DFT results

Crystal  Symmetry  Functional  Result
trigonal bismuth chloride  #163  r2SCAN+D4  calculated bandgap 2.66 eV
tetragonal spinel LiZnNbO4  P4322  G0W0 with spin-orbit coupling  calculated bandgap 5.02 eV
rhombohedral GaAcF6  #148  r2SCAN+rVV10  volume per atom 12.3 Å³ per atom
tetragonal Zn2AuIr3Sc2  #123  GGA-PBEsol  volume per atom 15.2 Å³ per atom
triclinic InScAg2F12  #2  the Bethe-Salpeter equation (on r2SCAN's bands)  Eb^BSE (lowest singlet exciton) 1.602 eV; splitting between the lowest singlet and the lowest bright exciton 600 meV; total oscillator strength density of the lowest-lying bright exciton 0.96 per nm³; oscillator strength f of the lowest-energy bright exciton, maximized over light polarization 2.9 per nm³; singlet–triplet energy gap ΔEST 506.9 meV
tetragonal BiSnNi2Th2  #115  the learned potential PET-OMATPES, at its own relaxed structure and not DFT's  MLIP-relaxed volume 23.92 Å³ per atom; formation energy from a machine learning potential at its own optimized geometries -0.671 eV per atom; MLIP energy above competing phases (MLIP-relaxed structures) 24 meV atom⁻¹
rhombohedral Cd4AgRbAs2  #166  GGA-PBEsol  minimum eigenvalue of the electron-phonon resistivity tensor ρe-ph at 300 K 7.98 uOhm cm; ratio of the resistivity along the least conductive direction to that along the most conductive 77.32; resistivity of a square wire of width 8 nm at 300 K 24.1 uOhm cm
rhombohedral ZnCu3S8  #148  r2SCAN, for the best-conducting or the mean polarisation  energy of the first plasmon for the polarisation of highest conductivity or averaged over polarisations 1.66 eV